{"compound": "m-ZrO2", "system": "La substituting for Zr next to Y substituting for Zr, charge -1, spin 1/2, about C1 symmetry, nucleus: Zr with 7 O at 2.02 to 2.37 Å, 2.08 Å from the atom with the most spin", "method": "r²SCAN on HSE06 geometries", "remark": "this charge is never the stable one", "C_Q(⁹¹Zr) [MHz]": -45.5, "net spin within the atom's Voronoi cell [electrons]": -0.015}